Simulation summary

HSE06+D3(BJ) gives ZrHfSe3Te (C2/m) a calculated maximum gap around the Fermi energy of 0.404 eV and a calculated highest occupied to lowest unoccupied eigenvalue gap of 0.404 eV. r2SCAN gives Al2Cu2Se2TeS (P1) an effective mass of electrons of 0.21 m0.